Computed values

crystal, system, functional, remark, result
InGaZnO4 in a low-density amorphous state at 5.53 g/cm³, "Ga atom (bonded to 4 O; 3.95 Å from the defect) at an O vacancy holding one H (charge +1; as H on metal; the missing O was bonded to 1 Ga and 3 Zn; nearest metals Ga at 1.9 Å, Zn at 2.1 Å, Zn at 2.7 Å, Zn at 3.3 Å and Zn at 3.4 Å)", DFT-r2SCAN, such values missed their lab check; a learned potential made the glass, NQCC C_Q for Ga-71 23.7 MHz; electric-field-gradient (EFG) asymmetry η 0.15
amorphous oxide with a metal composition of In:Ga:Zn = 1:3:2, "Ga atom (bonded to 5 O at 1.87 to 2.09 Å), defect-free quenched configuration #4", LAK on r2SCAN geometries, such values missed their lab check; a learned potential made the glass, NQCC C_Q for Ga-71 -13.0 MHz